Calculated properties

Compound & System & Method & Remark & q(E$_F$ = E$_{VBM}$), a-HfO$_2$ [e] & Stable charge state at the CBM of amorphous HfO$_2$ [e] \\
\hline
missing O atom with N added, near the boundary of amorphous HfO$_2$ on amorphous Al$_2$O$_3$ & depth in a-Al$_2$O$_3$ = 0.1 Å, relative to interface 1 & r²SCAN & one site in one model; shallow levels aren't counted; the defect moves or rebonds away from this site; includes a wider rearrangement of the stack; a more oxidized form may be more stable; its depth differs with its charge & 5 & -1 \\